Simulation summary

Formula, Symmetry, System, Method, Remark, Result
a free-standing (101) film of 8 cation layers cut from polar orthorhombic (Pca21) ZrO2, -, "polar axis c, with 3 NH3 taken up on each face per 37 Å² cell", one-shot HSE06 on r²SCAN+rVV10 orbitals and geometries, not checked against measurements; it may have no barrier to the lower form; sensitive to the arrangement of H; only metastable; the k-mesh can miss a band edge, ionisation energy (polarization's positive face) 4.06 eV; ionisation energy (polarization's negative face) 5.92 eV; electron affinity (polarization's positive face) 0.71 eV; electron affinity (polarization's negative face) 2.58 eV; calculated band gap (counting any surface states) 3.35 eV
"Si(100)-(2×1):OH,H (one pair per dimer, OH confined to one side of the dimer row)", -, "reaction O-[C3H9Si]* + Ru(EtCp)2 → O-Ru(EtCp)* + [C3H9Si]EtCp (Ru(EtCp)2 = bis(ethylcyclopentadienyl)ruthenium) at a full inhibitor layer of (dimethylamino)trimethylsilane (bound by SiMe3(NMe2) + H* → SiC3H9* + C2H7N; 3.4 per nm²), 1.18 nm² surface unit cell, gas-phase pressure of 10 Pa", transition-state theory on ωB97M-V//r²SCAN+rVV10, "not checked against measurements; from a constrained structure, not a true saddle; with estimated vibrations", log10 of the reaction probability per collision (250 °C) -66.0
bare Ru(10-10) slab, -, "reaction SiMe3(NMe2) → C5H14NSi* + H* (by C-H scission; SiMe3(NMe2) = (dimethylamino)trimethylsilane), A = 0.92 nm² per cell", r²SCAN+rVV10, not checked against measurements; r2SCAN+rVV10's magnetism here may be an artefact, "reaction energy (from the separated reactants to the adsorbed products, with the surface annealed) -2.36 eV"
the aqueous cleavage of the Hf-O bond of Hf(OH)3-OAl(OH)2(H2O) (a cluster model of doped or mixed HfO2) by HCl, -, "3 further explicit waters, etchant at 1 mol/L, its parts already together, a path on which the metal first binds the new group", ωB97M-V/SMD//B3LYP-D4, "this method missed its lab check; includes the metal's uptake of water; the metal may hold too few waters; forms with a further bridge, which can be much lower, were left out", "Gibbs energy of the reactant complex relative to the separated reactants (25 °C) -103.6 kJ/mol; Gibbs energy of the first transition state relative to the separated reactants (Hf-Cl forms, 25 °C) -72.9 kJ/mol; Gibbs energy of the intermediate relative to the separated reactants (with the bond whole and a new group other than water on the metal, 25 °C) -110.3 kJ/mol; Gibbs energy of the second transition state relative to the separated reactants (Hf-O breaks, 25 °C) -53.8 kJ/mol; Gibbs energy of the product complex relative to the separated reactants (25 °C) -99.1 kJ/mol"
water attack facilitated by H3PO4(aq) on the SiN_x model cluster Si(NHSiH3)2(NH2)-NH2 with rupture of the Si–N bond, -, "extra explicit waters: 3, etchant: 1 M, mechanism: associative", PBE0-D3(BJ)/SMD//B3LYP-D4, this method missed its lab check, Gibbs energy of the product complex relative to the separated reactants (25 °C) -80.6 kJ/mol
beta-Ga2O3, C2/m, "Cr on Ga's site, charge +2, spin 1/2, on the Ga site with 4 O at a mean 1.84 Å, about Cs symmetry, nucleus: Cr with 4 O at 1.67 to 1.71 Å, part of the defect and with the most spin", DD-PBE0 on HSE06 geometries, "transition-metal guests' couplings missed their lab check; the orbital term is left out, and may be large", isotropic ⁵³Cr hyperfine coupling a 16.2 MHz; axial ⁵³Cr hyperfine coupling b (A∥ = a + 2b) -23.3 MHz
MoO2Cl2* + SiCl3* → MoO2Cl* + SiCl4* step on the (112) surface of tetragonal MoSi2 with Si termination, -, -, rev-vdW-DF2, this method puts whole depositions too far uphill; the surface itself rearranges, reaction energy (each species adsorbed separately) 0.40 eV
AlOF in the amorphous phase, -, "reaction Al(C2H5)2* + F* → Al vacancy + AlF(C2H5)2(g) at a top Al atom (originally bonded to 4 F and 2 O), for a reconstructed variant of the surface, lateral cell area 1.39 nm²", rev-vdW-DF2//r²SCAN+rVV10, not checked against measurements; a state may be metastable; one site of one small amorphous model, desorption energy of the etch product 3.44 eV
gaseous RhHF2⁺, -, "quartet, cation of: difluorohydridorhodium", ωB97X-D3(BJ), -, harmonic wavenumber (mode 1 of 6 in ascending order) 121 cm-1; harmonic wavenumber (mode 2 of 6 in ascending order) 169 cm-1; harmonic wavenumber (mode 3 of 6 in ascending order) 716 cm-1; harmonic wavenumber (mode 4 of 6 in ascending order) 732 cm-1; harmonic wavenumber (mode 5 of 6 in ascending order) 817 cm-1; harmonic wavenumber (mode 6 of 6 in ascending order) 2206 cm-1
LiPt7, Fm-3m, "averaged over orientations, single crystal with fully diffuse surfaces", r²SCAN + spin-orbit coupling + a Boltzmann size-effect model, not checked against measurements; its bulk resistivity comes from a calculation that missed its lab check, thin-film resistivity at 295 K (5 nm thick) 21.5 μΩ cm; thin-film resistivity at 295 K (10 nm thick) 18.1 μΩ cm; thin-film resistivity at 295 K (20 nm thick) 16.4 μΩ cm; thin-film resistivity at 295 K (50 nm thick) 15.5 μΩ cm
amorphous InGaO_x (In/Ga = 2/1), -, "In atom (bonded to 6 O; 2.47 Å from the defect) at interstitial H (charge -1; as a hydroxyl; nearest metals In at 2.5 Å, Ga at 2.5 Å, In at 2.6 Å, In at 2.6 Å and In at 2.9 Å)", r²SCAN, "not checked against measurements; a learned potential made the glass; it may ionize in a larger cell; metals trap two of the electrons, and in HSE06 such forms are almost never as stable as charge +1; includes a lasting rearrangement of the glass; without the cell's charged background, about 0.2 eV higher per unit of positive charge; with the core hole its sign may differ", initial-state In 1s binding-energy shift (relative to its element's mean in the defect-free film) 0.03 eV; initial-state In 1s binding-energy shift (relative to the same atom without the defect) -0.11 eV
amorphous InZnO_x (In/Zn = 1/2), -, "O atom (neighbours Zn at 1.94 Å (which has 5 O), In at 2.06 Å (5 O), In at 2.17 Å (4 O), Zn at 2.29 Å (5 O); 3.17 Å from the defect) at an O vacancy (charge +1; the missing O was bonded to 2 In and 2 Zn; nearest metals In at 1.7 Å, Zn at 2.2 Å, Zn at 2.5 Å, In at 2.6 Å and Zn at 2.9 Å)", LAK on r²SCAN geometries, not checked against measurements; a learned potential made the glass; it may ionize in a larger cell; this form is never the stable one in HSE06, isotropic ¹⁷O hyperfine coupling -45.7 MHz; principal ¹⁷O hyperfine value (smallest in size) -31.0 MHz; principal ¹⁷O hyperfine value (middle in size) -31.4 MHz; principal ¹⁷O hyperfine value (largest in size) -74.8 MHz
zinc-blende silicon carbide, -, "Cr_{i} diffusion, path: the lowest for long-range travel, charge +1", r²SCAN, not checked against measurements, migration barrier 3.00 eV; migration volume (positive if pressure raises the barrier) 4.0 Å³; slope of the migration barrier with tensile biaxial strain in the (001) plane -76 meV/%; slope of the migration barrier with tensile strain under uniaxial stress along [110] (minimum over orientations) -97 meV/%; slope of the migration barrier with tensile strain under uniaxial stress along [110] (maximum over orientations) 16 meV/%
B2 AuZn, Pm-3m, -, HSE, not checked against measurements; the lattice has imaginary phonons at 295 K in one or more functionals, Fermi surface area summed over both spins 36.8 Å⁻²; mean Fermi velocity 17.4 ×10⁵ m/s; density of states at the Fermi level 0.205 states/(eV atom)
gas-phase ion-pair formation e⁻ + MoMeCl2 → MoMeCl⁺ + Cl⁻ + e⁻, -, -, CCSD(T)//ωB97X-D3(BJ), not checked against measurements, thermochemical threshold energy at 0 K 8.63 eV
a Si dangling bond (backed by three Si) near the interface of SiO2 on Si(001), -, "0.8 Å into the Si from interface 2, Fermi level at the VBM of Si, against H2 molecules", HISS, one site in one model; not checked against measurements, formation energy from the H-passivated site (charge +1) 1.25 eV; formation energy from the H-passivated site (charge 0) 1.22 eV; formation energy from the H-passivated site (charge -1) 2.37 eV
amorphous SiO2 surface with OH at an areal density of 4.1 nm⁻², -, "C atom (in a molecule with no bond to the surface; bonded to H, C and N; one of 2 alike) of intact adsorbed imidazole, adsorption density 0.69 nm⁻²", HSE06 ΔSCF on r²SCAN+rVV10 geometries, "not checked against measurements; one small patch, and a learned potential made the glass; the surface is metastable, as it has a lower form", "core-level C 1s binding-energy shift (relative to C bonded to H, C and N in gaseous imidazole, 1.37 and 1.37 Å from its heavy neighbours) -0.08 eV"
gaseous InH(OSiMe3), -, name: hydrido(trimethylsiloxo)indium, ωB97M-V//ωB97X-D3(BJ), not checked against measurements, adiabatic ionization energy 6.72 eV
Ir(111)/double-layer graphene coincidence interface containing Si, -, "substituting on the most open Ir site, one solute atom per 0.83 nm², matched at 13:16 surface cells, rotated by 13.9°, graphene strained by -0.5% and -0.5%", r²SCAN+rVV10, "not checked against measurements; an idealized interface, with no sites tried inside the graphene", segregation energy from a substitutional site in bulk Ir (negative if bound) -0.88 eV
subsurface phosphorus occupying an interstitial position in W(110), -, "P areal density 1.8 nm⁻², energetically preferred site between 2.15 and 4.3 Å deep", BEEF-vdW on rescaled rev-vdW-DF2 geometries, the same calculation in rev-vdW-DF2 missed its lab check on pure metals, "absorption energy (P taken from gaseous PH3 minus 3/2 H2, negative if exothermic) 5.80 eV; energy relative to P on the surface 8.36 eV"
2H-MoS2, P63/mmc, "C on S's site next to a vacancy of S, 2H polytype, at the measured lattice, charge 0, atom: S with 3 Mo at 2.38 to 2.42 Å, 3.3 Å from the defect", HSE06 ΔSCF on r²SCAN geometries, "such values missed their lab check, which had only other elements", core-level S 2p binding-energy shift (relative to the perfect crystal) 0.04 eV
isolated slab with 8 metal-atom layers built from bulk ferroelectric Pca21 Hf0.5Zr0.5O2 in the (110) orientation, -, "polar axis: c, ordering: alternate Hf and Zr planes, adsorbates: none", r²SCAN+rVV10, not checked against measurements, "mean bond length in cation layer 1 (counted from the surface, mean of both faces) 2.068 Å; mean bond length in cation layer 2 (counted from the surface, mean of both faces) 2.132 Å; mean bond length in cation layer 3 (counted from the surface, mean of both faces) 2.135 Å; mean bond length in cation layer 4 (counted from the surface, mean of both faces) 2.140 Å"
gas-phase dissociative electron attachment e⁻ + CuCp(PH3) → Cu(PH3) + Cp⁻, -, -, B2GP-PLYP-D3(BJ)//ωB97X-D3(BJ), not checked against measurements, thermochemical threshold energy at 0 K 1.98 eV
SiO2 on Si0.75Ge0.25(001) pseudomorphic to Si, -, "Si dangling bond (backed by two Si and one Ge, a model of the Pb1 centre) near the interface, 1.0 Å into the Si0.75Ge0.25 from interface 1, total charge -1, reaction: Si-H + H in a bond of the channel → bare Si + H2", HSE, one path at one site in one model; the bonds that change differ from those named; the reactants have a lower arrangement; this method missed its lab check, "energy of the initial state relative to the neutral dangling bond alone, H2 in the gas and an electron at the conduction edge of Si0.75Ge0.25 -0.10 eV"